Simulation summary

LaErNi4Ga2 [P-6m2, hexagonal] / PBEsol / formation energy: -0.51 eV/atom
Pd2CuSn [Fm-3m, cubic] / AM05 (remark: doubtful: it includes the strain energy of another functional's geometry) / formation energy: -0.42 eV/atom
ordered Ga0.5Al0.5Ni [Fm-3m, cubic] / RPA@PBEsol (remark: doubtful: it includes the strain energy of another functional's geometry) / formation energy: -0.49 eV/atom
CaNiAl4Ge2 [R-3m] / r2SCAN / formation energy: -0.47 eV/atom
Pd5Ni2Sb [I4/mmm, tetragonal] / PBEsol / formation energy: -0.17 eV/atom
Zr2In [Cmcm, orthorhombic] / HSE06 / formation energy: -0.29 eV/atom
TiRu2MoN4 [P3m1, trigonal] / MACE-MPA-0 (machine-learned potential) / formation energy: -0.24 eV/atom
MoPd2 [Immm, orthorhombic] / r2SCAN-L / formation energy: -0.06 eV/atom
MoRu6Co [Cmm2, orthorhombic] / r2SCAN / formation energy: 0.07 eV/atom
CoRhPt4 [Cmmm, orthorhombic] / PBEsol / formation energy: -0.05 eV/atom
La2FeO4 [Fmmm, orthorhombic] / SOGGA (remark: doubtful: it includes the strain energy of another functional's geometry) / formation energy: -2.70 eV/atom
CsCl-type NpAs [Pm-3m] / PET-OMat-S (machine-learned potential) / formation energy: -0.55 eV/atom
SrRuFeO6 [P-31m, trigonal] / revTPSS (remark: not the ground state; doubtful: it includes the strain energy of another functional's geometry) / formation energy: -1.44 eV/atom
Au5Zn [P-62m, hexagonal] / PET-OMat-S (machine-learned potential) / formation energy: -0.09 eV/atom
Pb3Si [Pmma] / WC (remark: doubtful: it includes the strain energy of another functional's geometry) / formation energy: 0.40 eV/atom
Cu3Te2 [Cmcm, orthorhombic] / PBEsol / formation energy: 0.03 eV/atom
AuHgGa2 [Cmcm, orthorhombic] / HSE06 / formation energy: -0.05 eV/atom
Sn3S2Se2Te2 [P-3m1], P3m1 order with 17% unlike pairs / r2SCAN+D3(BJ) / formation energy: -0.33 eV/atom
GeO2 [Fm-3m, cubic] / HSE06+D3(BJ) (remark: doubtful: it includes the strain energy of another functional's geometry) / formation energy: -1.06 eV/atom [experiment: GeO2 (phase not stated): formation enthalpy = -580 kJ/mol (298 K)]
ordered ScSn0.5Ge0.5SbTe4 [Pm, monoclinic] / r2SCAN+rVV10 / formation energy: -0.59 eV/atom
Ca2LaPt2PdSn3 [Amm2, orthorhombic] / optPBE-vdW / formation energy: -0.94 eV/atom
Pd4AuNiSn4 [Pm, monoclinic] / HSE06 / formation energy: -0.47 eV/atom
Ti4NbCN4 [R3m] / MACE-MPA-0 (machine-learned potential) / formation energy: -1.47 eV/atom
YFe2Al2 [I4/mmm, tetragonal] / r2SCAN / formation energy: -0.11 eV/atom
BaCaSnBiO6 [F-43m] / r2SCAN / formation energy: -2.11 eV/atom
TaS2 [Pa-3, cubic] / r2SCAN+D3(BJ) / formation energy: -0.84 eV/atom [experiment: TaS2 (phase not stated): formation enthalpy = -84.6 kcal/mol (298 K)]
AgAl2Se4 [P-42m, tetragonal] / PBEsol / formation energy: -0.56 eV/atom
La4GaSnGe4 [P4/m, tetragonal] / optPBE-vdW / formation energy: -0.78 eV/atom
MnRu5Co6 [Cmmm, orthorhombic] / HSE06 (remark: doubtful: it includes the strain energy of another functional's geometry) / formation energy: 0.29 eV/atom
Sc3Pt [Cmcm] / r2SCAN / formation energy: -0.75 eV/atom
Pd3Au2In2 [C2/m] / LDA (remark: doubtful: it includes the strain energy of another functional's geometry) / formation energy: -0.39 eV/atom
NaCuGa2Te4 [I-42m, tetragonal] / PET-OMat-S (machine-learned potential) / formation energy: -0.37 eV/atom